Compound; System; Method; Remark; Result
Al(N(CH3)2)(Me-amd) adsorbed on Al/Sc-terminated Al3Sc(111); Me-amd: N,N'-dimethylacetamidinate; RPBE//rev-vdW-DF2; the same calculation in rev-vdW-DF2 missed its lab check; formation energy (against Al(s), CH4(g), NH3(g) and H2(g)) 6.08 eV
BH3 adsorbed on the Ru(10-11) surface; -; RPBE//rev-vdW-DF2; the same calculation in rev-vdW-DF2 missed its lab check; adsorption energy (negative if bound) -2.42 eV